First-principles data

r2SCAN run on InB₃P₃As [Cm] finished: shortest distance from In to its first shell of neighbours = 2.373 Å, longest distance from In to its first shell of neighbours = 2.440 Å
r2SCAN run on Sr₆LiMgIn₄ [C2/m] finished: shortest distance from In to its first shell of neighbours = 3.457 Å, longest distance from In to its first shell of neighbours = 3.570 Å